Simulation summary

When the recoil ejection of GeH2 from the surface of Si0.5Ge0.5(100)-(2×1), with one H on each dimer atom, then modified (added HF: 2.4 per nm²) (kick along the outward normal to the group GeH2 as a whole, which has 1 Ge-Si and 1 Ge-Ge bonds to the surface and whose Ge lies 2.98 Å below the highest atom, 1.22 nm² cell at 0 K, one trajectory after a recoil of 5.64 eV) is calculated with r2SCAN molecular dynamics, the out-of-plane translational kinetic energy of the GeH2 group at time 323.8 fs is 0.08 eV.

We ran harmonic transition-state theory on r2SCAN+rVV10//rev-vdW-DF2 on the reaction Si3H8* → SiH3SiH2SiH2* + H* on Si-terminated C54-TiSi2(111) precovered with 10.3 Cl per nm² (1.36 nm² cell) (remark: the same calculation in rev-vdW-DF2 missed its lab check on clean surfaces' barriers; the layer has a lower arrangement that the search missed; the surface itself rearranges; counts from the reactant's rearranged layer; the top may be too high, as its layer is in a higher form than the reactant's; may include a further rebuilding of the surface) and found that its log10 of the reactive sticking coefficient at 300 °C, neglecting site blocking by the layer is -20.1.